DFT results

crystal & method & Al-I distance in the transition state (breaking bond) [Å] & magnitude of the transition state's imaginary frequency (rigid slab) [cm-1] & net Bader charge on the adsorbate in the transition state [e] & zero-point correction to the forward barrier [eV] \\
\hline
AlClI$_{2}$(a) → AlClI(a) + I(a) on the Al-terminated (10$\bar{1}$1) face of Ni$_{2}$Al$_{3}$ & rev-vdW-DF2 & 3.61 & 51 & -1.38 & -0.01 \\